First-principles data

With r2SCAN ΔSCF on r2SCAN+rVV10 geometries, we obtain for a surface Rh atom (bonded to 9 Rh, and to Si of the adsorbate; 0.1 Å above the adsorbate-free surface's top heavy atom; one of 3 alike) beside reacted SiCl2 (split into ClSi (on Rh) and Cl (on Rh)) on bare Rh(111) (coverage 1.01 per nm²) (remark: its lab check passed, but had no case like this; other products may be lower) a Rh 3d5/2 core-electron binding energy (CEBE) from E$_{F}$ on a scale anchored to one measured line of 306.95 eV, a Rh 3d5/2 chemical shift referenced to the substrate's own Rh 3d5/2 line of -0.27 eV, an initial-state contribution to the Rh 3d5/2 core-level shift relative to the substrate peak of -0.47 eV and a final-state (screening) contribution to the Rh 3d5/2 binding energy shift from the substrate line of 0.20 eV.